When an O atom (bonded to 1 In, 1 Ga and 2 Zn; 2.86 Å from the defect) at interstitial H (charge -1; as a hydroxyl; nearest metals In at 2.6 Å, In at 2.7 Å, Ga at 2.8 Å, In at 2.8 Å and In at 3.0 Å) in amorphous InGaZnO4 generated with a cooling rate of 270 K/ps is calculated with r2SCAN (remark: not checked against measurements; a learned potential made the glass; metals trap two of the electrons, and in HSE06 such forms are almost never as stable as charge +1; includes a lasting rearrangement of the glass; without the cell's charged background, about 0.2 eV higher per unit of positive charge; with the core hole its sign may differ), the O 1s XPS binding energy shift (initial-state approximation) referenced to the mean of all O sites in the defect-free film is 0.04 eV and the initial-state oxygen 1s core-electron binding energy minus that of the same atom without the defect is -0.32 eV.